First-principles data

Task: estimate the DFT (r2SCAN) result for a neutral missing zinc atom (site 3 of 4) in AgCu₄Zn₈ in C2/m, monoclinic (supercell size: 26 atoms).
Answer: mean outward relaxation of the nearest neighbours around the defect -0.065 Å and maximum change in position of a host atom 0.215 Å